DFT results

Formula & Functional & Shortest adsorbate-to-substrate N–Si bond distance [Å] & Shortest adsorbate-to-substrate N–Ti bond distance [Å] \\
\hline
atomic N adsorbed on Si-terminated C54-TiSi2(111) & rev-vdW-DF2 & 1.75 & 2.10 \\